First-principles data

- Be2Si8C9 in No. 156: DFT-r2SCAN compression modulus 216 GPa
- Sn2Ni in No. 225: DFT-r2SCAN enthalpy of formation -0.1 eV/atom
- ordered ZnSn0.5Ge0.5As2 in No. 82: Boltzmann equation in r2SCAN coherence fraction κ_C/(κ_P + κ_C) at room temperature from r2SCAN BTE calculations 0.76 %, anisotropy factor κ_lat(max)/κ_lat(min) at room temperature from the BTE with the r2SCAN meta-GGA 1.05, κ_lat along the lowest-conductivity axis (T = 300 K, BTE, r²SCAN) 15.52 W/m-K, mean relative spectral width of the phonon modes at room temperature from Boltzmann transport theory at the r²SCAN level 0.87 %, r2SCAN direction-averaged lattice thermal conductivity κ_L at room temperature 15.8 W/m-K
- CuNi3Ge2 in No. 191: DFT-PBEsol rigidity modulus 67 GPa, modulus of elasticity in tension 176 GPa
- VCaO2 in No. 166: Boltzmann equation in r2SCAN+U κ_C/(κ_P + κ_C) at room temperature (r2SCAN+U phonon BTE) 0.38 %, average frequency-normalised phonon broadening at room temperature at the r2SCAN+U level 0.7 %
- Be2B2O5 in No. 5: DD-r2SCANH bandgap difference (lowest direct − fundamental, DD-r2SCANH) 0.40 eV
- KB15N18 in No. 6: r2SCAN+rVV10 average volume per atom 10 Å^3/atom
- Y3Se4 in No. 65, (111)-oriented surface: DFT-r2SCAN work function 3.5 eV
- WTiMgO6 in No. 102: r2SCAN+U theoretical density 6.03 g/cm³, decomposition energy ΔE_d (compound minus competing phases) 47 meV per atom
- HfZrBr8 in C2: r2SCAN+rVV10 enthalpy of formation -1.5 eV/atom
- CuSi2P3 in No. 144: r2SCAN+rVV10 compression modulus 108 GPa
- ordered Ga0.5Al1.5O3 in No. 146, temperature: 300, grain: 20, mass of: Ga, mass: 27.0: Boltzmann equation in r2SCAN, with Ga's mass set to 27 κ_l,avg (300 K, BTE, r2SCAN, mass of one element modified) 26.57 W/m-K, largest eigenvalue of κ_lat (r2SCAN, phonon BTE, T = 300 K, one element's mass altered) 27.37 W/m-K, κ_lat along the lowest-conductivity axis (T = 300 K, BTE, r²SCAN, mass of one atomic species changed) 26.16 W/m-K, κ_lat anisotropy ratio (max/min) at room temperature from the r2SCAN phonon BTE with mass substitution on a single element 1.05, r2SCAN BTE isotope-pure κ_ph at room temperature, averaged over directions, with one element assigned a different mass 26.64 W/m-K, mean relative phonon linewidth at room temperature (BTE, r2SCAN, one element's mass changed) 0.89 %
- PtGeTe in No. 29, temperature: 300, bands: hse06, doping: 19: Boltzmann transport at a constant relaxation time (r2SCAN's bands fitted to HSE06's, with spin-orbit coupling) S (n_e = 10¹⁹ cm⁻³, T = 300 K, constant τ) -222 μV K⁻¹, conductivity effective mass m*_c for 10¹⁹ cm⁻³ n-type doping at room temperature 0.45 m_0, N_v*K* (n-type, 10¹⁹ cm⁻³, 300 K) 1.3, (S²σ)_max for electron doping (CRTA, τ = 10 fs, T = 300 K) 4.4 μW/(cm K²), maximum n-type power factor along the best axis at room temperature (τ = 10 fs) 5.8 μW/(cm K²), n-type PF_best/PF_worst at room temperature and the optimal doping for the best axis 2.7
- CuNi6Mn in No. 225: DFT-PBEsol phonon-limited resistivity along the most conductive direction at room temperature 7.62 μΩ cm, mean spin polarisation of the phonon-limited current 67 %, absolute value of the average spin polarisation of the phonon-limited current 67 %, maximum spin polarization of the phonon-limited current over all directions 67 %
- Si2B2O7 in No. 31, (010)-oriented surface: DFT-r2SCAN surface energy γ 0.2 J/m2
- ScTeCl in No. 59: optB86b-vdW total magnetic moment per atom 0.0 Bohr magnetons per atom
- Ba2InTaO6 in Fm-3m, temperature: 300: DFT-r2SCAN largest eigenvalue of κ_lat (r2SCAN, phonon BTE, T = 300 K) 6.91 W/m-K, directionally averaged lattice thermal conductivity κ_l at room temperature for a monoisotopic composition (Peierls–Boltzmann equation, r2SCAN) 6.94 W/m-K, four-phonon scattering fraction for heat-carrying modes at room temperature from the Boltzmann transport equation with r2SCAN 14.8 %, κ-weighted median phonon MFP (r2SCAN, BTE, 300 K) 15.4 nm, lattice thermal conductivity κ_a at room temperature from r2SCAN BTE calculations 6.91 W/m-K, b-axis lattice thermal conductivity at room temperature from the Boltzmann transport equation with r2SCAN 6.91 W/m-K
- ReW in No. 129: DFT-r2SCAN enthalpy of formation 0.1 eV/atom
- MgZn2P2 in P-3m1, temperature: 600, bands: hse06, carriers: electrons, doping: 19: r2SCAN's bands fitted to HSE06's (with spin-orbit coupling) electronic band gap used (HSE06 hybrid functional, spin-orbit effects included) 1.22 eV
- ordered Ga0.25Al0.75N in No. 215: DFT-r2SCAN average volume per atom 11 Å^3/atom
- Y3CaTe4 in No. 221: r2SCAN, from the optical spectrum Drude plasma frequency 4.99 eV
- Mg13Dy3 in No. 221: DFT-PBEsol theoretical density 3.54 g/cm³, D(E_F) 0.52 per eV per atom
- HgGe5Si2SbAs in No. 44: HSEsol total magnetic moment per atom 0.0 Bohr magnetons per atom
- Zn3SeS2 in No. 9: DFT-r2SCAN rigidity modulus 34 GPa, modulus of elasticity in tension 88 GPa
- Ru6Ti6AsP5 in No. 189: r2SCAN+rVV10 rigidity modulus 107 GPa, modulus of elasticity in tension 280 GPa
- BeHfAs2 in No. 156: r2SCAN+rVV10 average volume per atom 19 Å^3/atom
- AuRa in No. 62: anisotropic Eliashberg theory in r2SCAN Tc within anisotropic Migdal-Eliashberg theory at the r2SCAN level 0.0 K
- In2GeTe3 in No. 44, (011)-oriented surface: DFT-r2SCAN surface energy γ 0.2 J/m2
- GaInPtCa2As3 in No. 187, (10-14)-oriented surface: r2SCAN+rVV10 surface energy γ 1.0 J/m2
- Be11Co2 in No. 217: DFT-r2SCAN theoretical density 3.31 g/cm³, decomposition energy ΔE_d (compound minus competing phases) -3 meV per atom, crystal binding energy relative to isolated atoms 4.08 eV/atom, D(E_F) 0.35 per eV per atom
- Ni4SiB in No. 174: DFT-r2SCAN calculated energy band gap 0.0 eV
- Ga7Fe16Sc6 in No. 225: r2SCAN, quasi-harmonic to first order r²SCAN orientation-averaged coefficient of linear thermal expansion at room temperature 9.2 ppm/°C, mean α_L (r²SCAN, 300–1000 K) 9.6 ppm/°C, average Grüneisen parameter at room temperature (r2SCAN) 1.16, α_V B_T (300 K, r²SCAN) 3.09 MPa/K